Calculated properties

The (11-20) surface of KNaCd2Sb2 [P-3m1] (9.6 Å film) was studied in PBEsol+D3, where its conduction band minimum below the vacuum level equals 3.20 eV. Within DFT (r2SCAN), a neutral helium interstitial (He_i) in AlB2-type YbB2 (periodic cell with 54 atoms) (remark: doubtful: the average over energy may be far from the value at the Fermi level itself, and can even change the other way) is found to have a density of states N(E) averaged over approximately E_F ± 0.4 eV of 2.887 states/eV per atom. Ge substituting for Sn (site 2 of 2) in MgSn4Se5 [C2/m] (1 in 12) was studied in hybrid DFT (HSE06) (remark: doubtful: a reported test of magnetic order or of stability may not show what is said of it), where its ΔE_sub equals 0.51 eV. Within DFT (r2SCAN), a neutral platinum antisite on the nickel site (Pt_Ni) (next to 6 Ni and 6 Pt) in NiPt [P2/m, no. 10] (periodic cell with 36 atoms) is found to have a density of states N(E) averaged over approximately E_F ± 0.4 eV of 0.918 states/eV per atom, a spin polarization near E_F of -49.11 %, a net spin magnetic moment per cell of 20.84 μB and a largest atomic spin magnetic moment of 0.987 μB. Substitutional scandium on the nickel site (Sc_Ni) in Ni2B [I4/mcm, no. 140] (on 1 of 16 sublattice sites) was studied in PBEsol+DMFT, where its largest persistent d-electron local moment in the paramagnet equals 0.080 μB and its maximum short-time (τ = 0) d-shell moment equals 1.044 μB. Ir substituting for W in D019 WCo3 [P63/mmc] (1 in 6) was studied in TM, where its density of states N(E) averaged over approximately E_F ± 0.4 eV equals 0.835 states/eV per atom, its spin polarization near E_F equals 4.15 %, its net spin magnetic moment per cell equals 10.16 μB and its largest atomic spin magnetic moment equals 0.655 μB. the Nb4AgSnC2 (11-20) surface [P-6m2, no. 187] (d_slab = 7.9 Å) was studied in DFT (r2SCAN), where its surface formation energy equals 2.12 J m-2. A nanosheet of Ge3As2P [C2/m, no. 12] (number of layers: 2) was studied in HSE12s, where its effective mass of electrons equals 0.28 m₀. Within MACE-MPA-0 (machine-learned potential), Sr2SnO4 [Fddd] is found to have a G_H of 28.27 GPa, an E_Hill of 74.80 GPa, a Poisson's ratio from the Hill-averaged bulk and shear moduli of 0.323, an isotropic aggregate V_P of 4.803 km s⁻¹, a speed of sound (shear waves, polycrystal) of 2.456 km s⁻¹ and an elastic Debye temperature θ_D of 311.9 K. Within DFT (r2SCAN), substitutional nickel on the aluminum site (Ni_Al) (site 1 of 2) in AgAl4 [I4/m, no. 87] (on 1 of 32 sublattice sites) is found to have a density of states N(E) averaged over approximately E_F ± 0.4 eV of 0.324 states/eV per atom. Within DFT (PBEsol), substitutional selenium on the copper site (Se_Cu) (site 2 of 2) in BaCu3O4 [Cmmm, no. 65] (on 1 of 12 sublattice sites) (remark: doubtful) is found to have a ΔE_sub of 0.89 eV. A neutral vacant oxygen site (Va_O) in Cu6SnO8 [Fm-3m, no. 225] (periodic cell with 30 atoms) was studied in DFT (LDA), where its density of states N(E) averaged over approximately E_F ± 0.4 eV equals 0.432 states/eV per atom. Within hybrid DFT (HSE06), the Sr6Pt2Pd (10-11) surface [P-31m, no. 162] (d_slab = 14.1 Å) is found to have a work function φ of 2.56 eV. Within PET-OMAD-S (machine-learned potential), Sc5Ag4In [P4/mmm, no. 123] is found to have a wavenumber of the lowest-lying optical phonon at the Brillouin zone centre (negative if imaginary) of 51.50 1/cm. the MoCS (010) surface [Cmc2_1, no. 36] (d_slab = 5.0 Å) was studied in PET-OMat-S (machine-learned potential), where its surface formation energy equals -0.28 J m-2. YSc2PtGa3Ge2 [Amm2, no. 38] was studied in DFT (PBEsol), where its density of states N(E) averaged over approximately E_F ± 0.4 eV equals 0.446 states/eV per atom.